{"compound": "amorphous Ga-Zn-O with Ga:Zn = 5:1", "system": "Ga atom (bonded to 5 O at 1.88 to 2.06 Å), defect-free, melt-quenched sample 3", "method": "HSE06 on r2SCAN geometries", "remark": "such values missed their lab check; a learned potential made the glass", "⁷¹Ga quadrupole coupling C_Q (eQV_zz/h) [MHz]": 20.8}